Calculated properties

## RuF5* → RuF4* + F* on Ru(0001) already carrying 11.8 × 10¹⁴ Si adatoms/cm², periodic surface cell of 1.02 square nanometres
RPBE//rev-vdW-DF2 results
remark: the layer has a lower arrangement that the search missed; an earlier saddle may be higher; a reactant or product has no intact minimum; further bonds break past the saddle
transition-state energy referenced to the vapor-phase reactant: -3.68 eV

## h-boron nitride, N-O pair (N_B–O_N), at the measured lattice, charge 0, spin 1/2, about Cs symmetry, nucleus: N with 1 N at 1.39 Å and 2 B at 1.44 to 1.48 Å, 1.39 Å from the atom with the most spin, mean of 2 alike
r2SCAN on HSE06 geometries results
remark: in a test radical the isotropic part was over 25% off the all-electron value
¹⁴N isotropic hyperfine coupling constant: 0.76 MHz
dipolar hyperfine coupling T of ¹⁴N (A∥ = A_iso + 2T): 3.26 MHz

## wurtzite aluminum nitride, Sc-vacancy pair (Sc_Al–V_N), charge -1, spin 1, about Cs symmetry, nucleus: Al with 4 N at 1.86 to 1.93 Å, 3.05 Å from the atom with the most spin
PBEsol on HSE06 geometries results
remark: the isotropic part lacks core polarization
isotropic component of the aluminum-27 hyperfine interaction: -1.76 MHz
axial part b of the aluminum-27 hyperfine interaction (A∥ = A_iso + 2b): 1.34 MHz

## OH adsorbed on Rh(111) precovered with 1.3 hfac per nm², 1.57 nm² cell, hfac: hexafluoroacetylacetonate
optB88-vdW//rev-vdW-DF2 results
remark: the same calculation in rev-vdW-DF2 missed its lab check on clean surfaces
formation energy with H2O(g) and H2(g) as reference states: -0.23 eV

## Ni2Al3 [P-3m1, #164], silicon impurity atoms dissolved, rich limits from the elemental reference phases or the onset of spontaneous vacancy formation, neglecting secondary compound phases
RPBE on r2SCAN geometries results
remark: the same calculation in r2SCAN missed its lab check; this route is in doubt
Q (V_Ni mechanism, equilibrium, Ni-rich, from the most stable site): 6.86 eV
Q (V_Ni mechanism, equilibrium, Al-rich, from the most stable site): 2.89 eV

## amorphous Ga-Zn oxide (Ga:Zn = 1:1), Zn atom (bonded to 4 O at 1.85 to 2.41 Å), defect-free, quenched sample 8
r2SCAN with semicore states results
remark: such values missed their lab check; a learned potential made the glass
⁶⁷Zn quadrupolar coupling constant C_Q: 42.5 MHz

## SiO2(101) surface in the α-cristobalite phase with a silanol number of 4.9 OH/nm² (single silanols), etch step (*NH)SiF3 + HF(g) → *NH2 + SiF4(g) (HF breaking the last Si-N back bond), lateral cell size: 1.63 nm²
RPBE//r2SCAN+rVV10 results
remark: r2SCAN+rVV10 missed its lab check on barriers; the reference surface relaxed to a lower form; the saddle covers only part of the step
activation barrier relative to the adsorbed reactants: 0.80 eV
transition-state energy relative to the separated reactants: 0.57 eV
E(TS) − E(adsorbed products): 1.01 eV

## nickel at the Σ5 (001) twist grain boundary in face-centered cubic copper, solute swapped for a Cu atom 2.8 Å from the plane of the boundary, one per 0.64 nm² of boundary area
r²SCAN results
remark: this method missed its lab check
energy change on moving the solute from a substitutional site in bulk Cu to the segregation site: 0.01 eV

## amorphous Ga2O3, O atom (bonded to 3 Ga at 1.85 to 1.95 Å) (the highest in coupling of 3 such), defect-free, quenched sample 6
LAK on r2SCAN geometries results
remark: such values missed their lab check; a learned potential made the glass
¹⁷O quadrupole coupling C_Q (eQV_zz/h): 6.03 MHz

## gaseous B(OEt)3, name: triethoxyborane (TEB)
G0W0@ωB97X-D3(BJ)//ωB97X-D3(BJ) results
IE of occupied level 1, numbered from the top with degenerate levels merged: 10.6 eV
IE of occupied level 2, numbered from the top with degenerate levels merged: 11.5 eV
IE of occupied level 3, numbered from the top with degenerate levels merged: 11.9 eV
IE of occupied level 4, numbered from the top with degenerate levels merged: 12.1 eV
IE of occupied level 5, numbered from the top with degenerate levels merged: 13.3 eV
IE of occupied level 6, numbered from the top with degenerate levels merged: 13.8 eV

## hydroxylated m-ZrO2(001) with 7.5 bridging OH/nm², band of the antisymmetric Zr-O stretch of OH bonded to two Zr (2 modes per cell) at the reacting site after the step O-H* + HfCl4 → O-HfCl3* + HCl, slab model with a cell area of 1.1 nm²
rev-vdW-DF2 results
remark: the product may have lower forms
mean bond distance of the stretching bonds: 2.120 angstrom

## anatase TiO2 (I41/amd) with Cl at 0.781% of the O positions and a dopant density of 4.6 × 10²⁰ /cm³, periodic neutral doping, host r2SCAN lattice, single mirror plane at the site, without spin-orbit coupling
r²SCAN results
remark: the same calculation in HSE06 missed its lab check; another form is close in energy, and other methods may prefer it
theoretical change in the gap between the host-like VBM and CBM on doping: 0.052 eV

## amorphous In-Ga oxide (In:Ga = 1:1), O atom (bonded to 1 In and 2 Ga; 3.95 Å from the defect) at interstitial H (charge -1; as a hydroxyl; nearest metals In at 2.4 Å, Ga at 2.4 Å, Ga at 2.5 Å, Ga at 2.8 Å and Ga at 3.1 Å)
r²SCAN results
remark: not checked against measurements; a learned potential made the glass; it may ionize in a larger cell; metals trap two of the electrons, and in HSE06 such forms are almost never as stable as charge +1; without the cell's charged background, about 0.2 eV higher per unit of positive charge; with the core hole its sign may differ
initial-state O 1s core-level binding energy shift relative to the O average in the defect-free film: 0.49 eV
change in the atom's initial-state O 1s binding energy on introducing the defect: -0.16 eV

## diamond cubic Si [Fd-3m], Pt on Si's site next to interstitial O, net spin 0 μB at charge 0 and 1 μB at charge -1
DD-r2SCAN results
remark: such barriers missed their lab check, and real ones can be far lower
electron capture barrier Eb (classical, CCD, initial charge state q = 0): 0.06 eV
Marcus barrier for electron capture in charge state 0: 0.05 eV
ΔEb for h⁺ capture (Marcus), initial charge state -1: 1.34 eV

## 4H-SiC [P63mc], Be on Si's site next to P on C's site, 4H polytype, charge 0, spin 1/2, on the hexagonal site of Si and the quasi-cubic site of C, about C1 symmetry, nucleus: C with 4 Si at 1.88 to 1.90 Å, 3.27 Å from the atom with the most spin
DD-PBE0 on HSE06 geometries results
¹³C isotropic hyperfine parameter a_iso: 5.12 MHz
¹³C anisotropic hyperfine parameter b (A∥ = a + 2b): 3.91 MHz
Voronoi atomic spin population ρ: 0.035 electrons

## clean Pt(111), N atom (in NH; bonded to H, and to 3 Pt of the surface) of the adsorbed product of the step NH2* → NH* + H* (earlier: NH2 is adsorbed alone), 0.94 nm⁻² coverage
RPBE ΔSCF on r2SCAN+rVV10 geometries results
remark: not checked against measurements; the program warned about the relaxation's electronic state; the product may have lower forms
N 1s BE shift from N with 3 bonded H neighbors in NH3 vapor (WF of the adsorbate-free surface added): -1.85 eV

## HZO [P-1, #2], Sr substituting for Zr (Sr_Zr), chemically ordered alloy
r2SCAN with HSE06 band edges + a polaron self-interaction correction results
remark: a charge may not be stable; the host's gap may be too narrow; the carriers probably lie mostly on the host's atoms
trap level Et − Ev (2-/1-): 1.35 eV
trap depth Ec − Et (2-/1-): 4.03 eV

## Al3Hf [I4/mmm, #139], O-vacancy pair (O_i–V_Hf), TiAl3 prototype, Pearson symbol tI8
r²SCAN results
remark: not checked against measurements
defect formation energy relative to the lowest-energy O site at the Al-rich limit where a native defect becomes spontaneous: 0.00 eV
defect formation energy relative to the lowest-energy O site at the Hf-rich limit where a native defect becomes spontaneous: 1.71 eV
formation energy relative to the most stable O site, at the midpoint of the chemical potential range: 0.50 eV

## β-Si3N4(10-10) after exchange of 1.5 N/nm² for Br at a Br:N ratio of 3:1, starting from the bare surface, in-plane supercell area: 1.32 nm2
r2SCAN+rVV10 results
remark: a rebuilt layer, which a real surface needn't reach
number of cleaved back bonds in the supercell: 6

## ferroelectric Pca2_1 HfO2(001) film sandwiched between Ti-terminated TiN(111) electrodes under short-circuit conditions, 8 cation planes thick, rock-salt TiN strained to fit the film, abrupt single-domain model, polarization counted from cubic fluorite, with 1/2 O removed and 1/2 F added for each outermost cation at its top interface, at the top electrode
RPBE on r2SCAN+rVV10 geometries results
remark: the same calculation in r2SCAN+rVV10 missed its lab check; includes any change in the interface's bonding
ΔΦB for electrons (P away from electrode − P toward electrode): 0.31 eV

## (-111) facet of monoclinic HfO2, bare before replacement of O by 2 Br at 3.1 nm⁻², recoil ejection of HfBr from the surface, E_kick = 27.44 eV away from the surface along its normal, on HfBr as a whole incl. bridging ligands, single run, 4 Hf-O, 1 Hf-Br and 1 Br-Hf anchoring bonds, Hf 2.50 Å below the topmost atom, 1.31 nm² cell, 0 K, fragment tracked as kicked atoms with attached ligands, dissociated ones removed
r2SCAN molecular dynamics results
kinetic energy of the departing fragment along the surface normal at t = 275.31 fs: 2.49 eV

## elementary step Al(C2H5)2Cl* → Al(C2H5)2* + Cl* on D0₂₃-type ZrAl3(110) with Al termination
harmonic transition-state theory on rev-vdW-DF2 results
remark: this method missed its lab check on barriers; a reactant or product has no intact minimum
base-10 logarithm of the forward reaction rate constant in s⁻¹ at 200 °C: 11.1
base-10 logarithm of the forward reaction rate constant in s⁻¹ at 300 °C: 11.4
base-10 logarithm of the forward reaction rate constant in s⁻¹ at 400 °C: 11.6
log10 of the reactive uptake coefficient per gas-surface collision at T = 300 °C: 0.0

## intermediate of the gas-phase protolysis Ru(CH2CHCH2)2(cod) + HCl → Ru(CH2CHCH2)(cod)Cl + CH3CHCH2, singlet, whose only reacting bonds are the old Ru-C and the new H-C; cod: 1,5-cyclooctadiene
PBE0-D3(BJ)//ωB97X-D3(BJ) results
remark: not checked against measurements
H − H(separated reactants) at 298 K: 57.9 kJ mol⁻¹

## titanium [P63/mmc, #194], (0001) intrinsic stacking fault of type I2 with an F interstitial
PBEsol on r2SCAN geometries results
remark: not checked against measurements; the reference site may not be converged
minimum segregation energy over the fault sites (E_seg < 0 when bound): -0.212 eV